crystal  symmetry  method  bulk modulus B0 [GPa]
rhombohedral ordered InAl0.5Ga0.5O3  R3, rhombohedral  DFT (PBE)  178
VW2  Fmmm  PET-OMAD-S (machine-learned potential)  255